We ran r2SCAN+D3(BJ) on a (100) surface slab of GaAlO3 (thickness ≈ 12 Å, indices referred to the ordered cell, In substituted for the outermost Al) and found that its electron affinity χ is 3.89 eV.
We ran HSE03 on a substitutional Li impurity at the Ge site (LiGe) in a sheet of GeTiO3 (1 in every 6 substituted) (remark: doubtful) and found that its electron affinity χ is 4.59 eV.